Computed values

harmonic transition-state theory on RPBE//rev-vdW-DF2 run on H loss from CHNH2* to give CHNH* and H* on the Si-terminated (210) facet of HfSi (axis convention b < c < a) finished: log₁₀ of the forward rate constant kf (s⁻¹) at 200 °C = -0.3, log₁₀ of the forward rate constant kf (s⁻¹) at 300 °C = 2.1, log₁₀ of the forward rate constant kf (s⁻¹) at 400 °C = 3.8, log10(k_rev/s⁻¹) at 300 °C, per site at unit coverages = 3.9
r2SCAN+rVV10 run on N2H4 on (2×1) Si0.5Ge0.5(100) with the dimer dangling bonds saturated by hydrogen, one H per dimer atom, coverage 0.82 per nm², intact (remark: one random arrangement of the alloy) finished: net atoms-in-molecules (Bader) charge on the adsorbate = 0.00 e, vacuum level shift upon adsorption = -0.18 eV
ωB97X-D3(BJ) run on gaseous NbF2Cl2⁻, triplet, anion of: dichlorodifluoroniobium (remark: a ground state's spin is unsure) finished: net Hirshfeld charge on the Nb atom = 0.55 e, Hirshfeld (stockholder) charge of each F atom = -0.37 e, Hirshfeld (stockholder) charge of each Cl atom = -0.41 e, spin population (Hirshfeld) of the niobium atom = 1.65, Hirshfeld spin population ρ_spin of each F = 0.07, Hirshfeld spin population ρ_spin of each Cl = 0.10
harmonic transition-state theory on optB88-vdW//rev-vdW-DF2 run on CH3CO* → CH3C* + O* on the Al-terminated RuAl(100) surface (remark: the same calculation in rev-vdW-DF2 missed its lab check on barriers) finished: log₁₀ of the forward rate constant kf (s⁻¹) at 200 °C = 6.8, log₁₀ of the forward rate constant kf (s⁻¹) at 300 °C = 7.8, log₁₀ of the forward rate constant kf (s⁻¹) at 400 °C = 8.5, log10(k_rev/s⁻¹) at 300 °C, per site at unit coverages = 8.5
r2SCAN+rVV10 run on anatase-phase TiO2 in which 1 Al and 1 V replace Ti atoms in a cell of 16 formula units, lowest arrangement found, stress-free, space group P1, the ideal anatase cell's axes a ≤ b (remark: not checked against measurements) finished: lattice parameter along the a axis = 3.759 Å, lattice parameter b = 3.773 Å, unit-cell edge length c = 9.459 Å, V/f.u. = 33.53 Å^3, maximum deviation of the cell angles from 90° = 0.2 degrees
ωB97M-V/SMD//B3LYP-D4 with no outer waters run on [Ga(CH4N2S)(H2O)5]³⁺(aq), octahedral, singlet, ligand bound by 1 S; ligand, in any protonation state: thiourea finished: Wiberg index of the gallium–sulfur bond to the ligand = 0.74, lowest Ga–O(H2O) WBI = 0.37, maximum gallium–water bond order (Wiberg) = 0.39
rev-vdW-DF2 run on the reaction Al(CH3)2(Cp)* → Al(CH3)2* + (Cp)* on Al/Rh-terminated RhAl(110) (remark: this method missed its lab check; only an estimate, as no saddle converged) finished: barrier height from the adsorbed reactant to the transition state = 0.31 eV, apparent activation energy relative to the gas-phase reactant = -2.10 eV
RPBE//rev-vdW-DF2 run on reaction Ta(N(CH3)2)5(g) + 4 SiH2I2(g) → TaSi2(s) + 2 SiI4(g) + 5 HCN(g) + 13/2 H2(g) + 5 CH4(g) (remark: this method missed its lab check, putting depositions too far uphill) finished: reaction energy from total electronic energies = 3.48 eV, reaction free energy at 200 °C with each gas at 1 bar = -6.57 eV, reaction free energy at 300 °C with each gas at 1 bar = -8.37 eV, reaction free energy at 400 °C with each gas at 1 bar = -10.18 eV
r2SCAN run on oxygen vacancy in amorphous gallium–zinc oxide (Ga:Zn atomic ratio 2:1), 168-atom sample no. 5, Fermi level at the conduction band minimum, against ½O2 (remark: a learned potential made the glass; not checked against measurements) finished: lowest defect formation energy over all sites, charge state +2 = 3.08 eV
r2SCAN run on α-quartz SiO2, hafnium–nitrogen complex (Hf_{Si}–N_{O}), charge +2, C1 symmetry, local vibrational mode: the only one, mainly a stretch of O-N (remark: its lab check passed, but had no case like this; may lie within the host's longitudinal optical band) finished: harmonic frequency = 1295 1/cm, localised-mode wavenumber in the harmonic approximation for ¹⁵N rather than ¹⁴N on the defect's N site = 1271 1/cm, ω_harm (¹⁶O→¹⁸O, one O at 1.33 Å from defect N) = 1268 1/cm
transition-state theory on optB88-vdW//r2SCAN+rVV10 run on clean Cu(111), reaction [C6H3N3]H* + RuO4 → [C6H3N3]ORuO2(OH)* at a full inhibitor layer of benzotriazole (bound by benzotriazole → C6H4N3* + ½ H2; 4.7 per nm²), 1.48 nm² cell, gas at 10 Pa (remark: not checked against measurements; from a constrained structure, not a true saddle; the adsorbed precursor is ionized, so this holds only at about one per cell; with estimated vibrations) finished: common logarithm of the net per-site reaction rate in s⁻¹ at 150 °C, competition from other reactions ignored = -0.8, common logarithm of the net per-site reaction rate in s⁻¹ at 250 °C, competition from other reactions ignored = -0.5, common logarithm of the net per-site reaction rate in s⁻¹ at 350 °C, competition from other reactions ignored = -0.4
scalar-relativistic r2SCAN run on isolated neutral Zn–Lu atom pair, lowest electronic state found, relative to the separate atoms (remark: not checked against measurements) finished: pair potential V(r) at r = 2.4 Å = 0.187 eV, pair potential V(r) at r = 2.6 Å = -0.242 eV, pair potential V(r) at r = 2.8 Å = -0.404 eV